According to r2SCAN, SnZn6O8 (space group Fm-3m) has a bulk modulus of 159 GPa.

According to SevenNet-0 (machine-learned potential), Fe4Os4La3B6 (space group Fmm2) has a bulk modulus of 200 GPa.

At the PET-MAD-S 1.6 (machine-learned potential) level, Lu4AsPSe3 (space group P-6m2) shows a bulk modulus of 68 GPa.

According to PBE, VTaLi2O6 (space group R-3) (same cell size and shape as Li2TaAsO6) has a bulk modulus of 166 GPa.

According to PBEsol, InScYN3 (space group P3m1) has a bulk modulus of 185 GPa.

According to PET-OMAD-S (machine-learned potential), YScAlN3 (space group P3m1) has a bulk modulus of 196 GPa.

According to PET-OMat-S (machine-learned potential), VNb2Ta2C5 (space group Imm2) has a bulk modulus of 291 GPa.

At the PET-OMat-S (machine-learned potential) level, TiIn2CoO6 (space group P-6m2) shows a bulk modulus of 144 GPa.

At the PET-OMat-S (machine-learned potential) level, ordered InSb0.25As0.75 (space group P-43m) shows a bulk modulus of 45 GPa.

At the PBEsol level, BTiN2Cl (space group I-4m2) shows a bulk modulus of 149 GPa.

According to PET-OMat-S (machine-learned potential), ordered AgIn0.5Ga0.5Te2 (space group Ama2) has a bulk modulus of 36 GPa.

At the PET-OMAD-S+D3(BJ) (machine-learned potential) level, hexagonal tripotassium antimonide shows a bulk modulus of 14 GPa.